First-principles data

DFT-HSE06 run on NaCaScSe3 (C2/m, No. 12) finished: computed lowest direct bandgap = 2.90 eV, density = 4.01 g/cc, E_hull (compound itself excluded from the hull) = 38 meV/atom
r²SCAN+U run on K2MoSi3O9 (P-1, No. 2) finished: heat of formation = -2.76 eV per atom